Computed values

* gas-phase oxidative addition NbCp(CO)3 + SiH2Cl2 → NbH(SiHCl2)Cp(CO)3: r2SCAN-D4//ωB97X-D3(BJ) (remark: the same calculation in ωB97M-V missed its lab check on transition metals' reaction enthalpies) reaction enthalpy at 298 K -118.1 kJ/mol